Simulation summary

formula & space group & system & theory & result \\
\hline
YAlGe & Cmcm & - & r2SCAN & root-mean-square Fermi velocity 7.05 10⁵ m/s; ratio of the highest to the lowest plasma frequency 1.41 \\
K2Te3 (potassium tritelluride) & #62 & - & r2SCAN & net moment 0.00 μB/atom \\
α-yttrium dicarbide & - & - & PBEsol & phonon-limited resistivity at 300 K along the best direction 9.26 μΩ cm; ratio of the highest to the lowest resistivity by direction 1.70; resistivity at 300 K of a square wire 8 nm wide 17.2 μΩ cm \\
BaPbBr2F2 & P4mm & - & Pollmann-Büttner model on r2SCAN+rVV10, with the ions' screening & binding energy of the direct exciton with the ions' screening 0.0831 eV; radius of the direct exciton with the ions' screening 6.5 Å \\
Sr3MoO6 & R-3 & - & r2SCAN & density 5.08 g/cm³; energy above competing phases 33 meV/atom; cohesive energy 5.65 eV/atom \\
SrCuScS3 & Cmcm & - & GLLB-SC & computed excess of the least direct gap over the band gap in GLLB-SC 0.21 eV \\
Rb2ZrO3 (rubidium zirconate) & #63 & - & HSE06 & computed band gap 5.09 eV \\
Heusler GaNbRu2 & #225 & - & r2SCAN & volume 14.6 Å³/atom \\
Bi2AgNaS4 & #10 & - & r2SCAN & density 6.12 g/cm³; energy above competing phases 10 meV/atom; cohesive energy 3.12 eV/atom \\
ZrThP2 & #166 & - & r2SCAN & volume 21.7 Å³/atom \\
BiCl & C2/m & - & r2SCAN+rVV10 & hole mass in the heaviest direction 1.55 mₑ; holes' distance to the next band at their edge 0.12 eV; electrons' least distance to the next band, among the states near their edge 0.04 eV; holes' least distance to the next band, among the states near their edge 0.05 eV; mean mass of the heavier carrier 0.41 mₑ; contrast between the electrons' and the holes' directions 14.0 \\
ReB3 (rhenium triboride) & #187 & - & r2SCAN & volume 8.4 Å³/atom \\
1H-AlCaSi & - & - & r2SCAN & least plasma energy over polarisations 3.56 eV; share of sunlight that a flat surface absorbs 55 %; plasmonic quality −ε1/ε2 at 555 nm 0.00; reflectance at 555 nm 41 %; transmittance of daylight through a film 10 nm thick 43 %; contrast of the reflectance between polarisations at 555 nm 11 points \\
Pd3Ba4Si5 & #187 & - & r2SCAN & computed band gap 0.00 eV \\
MoSeS (molybdenum sulfide selenide) & #6 & - & r2SCAN & volume 20.4 Å³/atom \\
Mg2RuH6 & I4/m & - & r2SCAN & energy of formation -0.40 eV/atom \\
NbTiNdO6 & #14 & - & r2SCAN & electronic permittivity by r2SCAN 5.39 \\
AlAgMgSb2 & #156 & - & r2SCAN & density 5.42 g/cm³; cohesive energy 2.78 eV/atom; states at Fermi level 0.197 per eV per atom \\
GeSi3 & I-42d & temperature: 300 & PBEsol & rise in the lattice thermal conductivity in PBEsol at 300 K with one isotope of each element 7.5 % \\
PbCa2Cl6 & #162 & - & HSE06 with spin-orbit coupling & band gap with spin-orbit coupling in HSE06 4.57 eV; spin splitting at the valence edge in HSE06 0.000 meV; Rashba coefficient of the valence edge in HSE06 0.00 eV Å; spin splitting at the conduction edge in HSE06 0.000 meV; Rashba coefficient of the conduction edge in HSE06 0.00 eV Å; valley splitting of the valence edge in HSE06 0.000 meV \\
CF5Cl & #6 & - & r2SCAN & field gradient Vzz at Cl 75.10 10²¹ V/m²; asymmetry η of the gradient at Cl 0.01; quadrupole resonance frequency of ³⁵Cl 74.18 MHz; quadrupole coupling of ³⁵Cl 148.35 MHz \\
InCaCl3 & #148 & - & r2SCAN+rVV10 & computed band gap 3.73 eV \\
Te2Se & #156 & - & r2SCAN & computed Kane energy of the transition across the least direct gap 2.21 eV; computed height of the onset of absorption above the band gap 0.09 eV \\
2H-gallium(II) sulfide & - & - & r2SCAN & mean electron mass 0.64 m_e \\